Simulation summary

When an Y atom occupying a Hf lattice site neighboring a F atom occupying an O lattice site in ferroelectric orthorhombic hafnium oxide (charge +1, spin 1/2, on the O site with 3 Hf at a mean 2.10 Å, about C1 symmetry, nucleus: O with 2 Hf at 2.12 to 2.17 Å, 1 Y at 2.36 Å and 1 O at 2.39 Å, with the most spin) is calculated with HSE06 hybrid DFT (remark: the electron may be partly the host's own), the ¹⁷O A_iso is -50.2 MHz, the ¹⁷O anisotropic hfi parameter (A∥ − a)/2 is -105 MHz, the nuclear quadrupole coupling constant of ¹⁷O is -11.5 MHz, the quadrupole asymmetry parameter is 0.13, the Voronoi spin population of the atom is 0.678 electrons and the s-orbital spin population in the atom's PAW sphere is 0.011 electrons.